Formula; Symmetry; System; Functional; Result
KNaZnCdSbP; P3m1; -; r2SCAN; formation energy per atom -0.4 eV/atom
Ga2AlB2As5; Cm, no. 8; +0.5% biaxial strain in the (010) plane; LDA; computed minimum direct band gap 0.545 eV
BaLi4P2; Cmmm; -; LDA; average DOS within approximately ±0.2 eV of the Fermi level 0.226 states/eV per atom
Ge3Se2S; Amm2, no. 38; +1.6% biaxial strain in the (001) plane, other dimensions held; rev-vdW-DF2; "average DOS within approximately ±0.2 eV of the Fermi level 0.064 states/eV per atom; energy difference ΔE with respect to the unstrained lattice 2.253 meV atom⁻¹; average in-plane normal stress (+ tensile, − compressive) 1.097 GPa"